First-principles data

CaAuIn<sub>2</sub> (space group Cmcm) | r2SCAN | D<sub>calc</sub> 8.20 g/cc | decomposition energy ΔE<sub>d</sub> (compound minus competing phases) -20 meV per atom | cohesive energy per atom 3.21 eV per atom | DOS at E<sub>F</sub> 0.27 per eV per atom
ZrTaC<sub>2</sub> (space group R-3m) | r2SCAN | D<sub>calc</sub> 10.26 g/cc | decomposition energy ΔE<sub>d</sub> (compound minus competing phases) -18 meV per atom | cohesive energy per atom 8.12 eV per atom | DOS at E<sub>F</sub> 0.27 per eV per atom
Cs<sub>3</sub>Sn<sub>2</sub>Br<sub>9</sub> (space group P6<sub>3</sub>mc) | r²SCAN+rVV10 | D<sub>calc</sub> 4.42 g/cc | decomposition energy ΔE<sub>d</sub> (compound minus competing phases) 31 meV per atom | cohesive energy per atom 3.01 eV per atom
Hf<sub>2</sub>Zr<sub>3</sub>Si<sub>3</sub>B (space group P6<sub>3</sub>/mcm) | r2SCAN | D<sub>calc</sub> 7.79 g/cc | decomposition energy ΔE<sub>d</sub> (compound minus competing phases) 90 meV per atom | cohesive energy per atom 6.40 eV per atom | DOS at E<sub>F</sub> 0.60 per eV per atom
Pb<sub>3</sub>O<sub>2</sub>(OH)Cl (space group Pmc2<sub>1</sub>) | r²SCAN+rVV10 | D<sub>calc</sub> 7.82 g/cc | decomposition energy ΔE<sub>d</sub> (compound minus competing phases) -13 meV per atom | cohesive energy per atom 4.00 eV per atom
CaMn<sub>2</sub>N<sub>2</sub> (space group P-3m1) | r2SCAN | D<sub>calc</sub> 4.68 g/cc | cohesive energy per atom 4.36 eV per atom
RbInTe<sub>2</sub> (space group I4/mcm) | r²SCAN+rVV10 | D<sub>calc</sub> 5.27 g/cc | decomposition energy ΔE<sub>d</sub> (compound minus competing phases) -85 meV per atom | cohesive energy per atom 3.02 eV per atom
Li2SiF6 (space group R3) | r2SCAN | D<sub>calc</sub> 2.89 g/cc | cohesive energy per atom 4.81 eV per atom [experiment: Li2SiF6 (hexagonal, P321): density 2.8 g/cm³]